[r²SCAN+rVV10] Bi3InSe6 (space group R3m): vibrational free energy (50 K) = 19 meV/atom, vibrational free energy (100 K) = 11 meV/atom, vibrational free energy (200 K) = -18 meV/atom, vibrational free energy (298 K) = -58 meV/atom, vibrational free energy (600 K) = -228 meV/atom, vibrational free energy (1000 K) = -512 meV/atom
[r²SCAN+U] BaGd2NiO5 (space group Immm, No. 71): vibrational free energy (50 K) = 50 meV/atom, vibrational free energy (100 K) = 47 meV/atom, vibrational free energy (200 K) = 34 meV/atom, vibrational free energy (298 K) = 11 meV/atom, vibrational free energy (600 K) = -97 meV/atom, vibrational free energy (1000 K) = -297 meV/atom
[r2SCAN meta-GGA] Ba4Cu3ScO9 (space group Pm-3n): vibrational free energy (50 K) = 50 meV/atom, vibrational free energy (100 K) = 48 meV/atom, vibrational free energy (200 K) = 35 meV/atom, vibrational free energy (298 K) = 14 meV/atom, vibrational free energy (600 K) = -90 meV/atom, vibrational free energy (1000 K) = -286 meV/atom
[r2SCAN meta-GGA] half-Heusler HfNiSn (space group F-43m): vibrational free energy (50 K) = 30 meV/atom, vibrational free energy (100 K) = 27 meV/atom, vibrational free energy (200 K) = 8 meV/atom, vibrational free energy (298 K) = -21 meV/atom, vibrational free energy (600 K) = -154 meV/atom, vibrational free energy (1000 K) = -390 meV/atom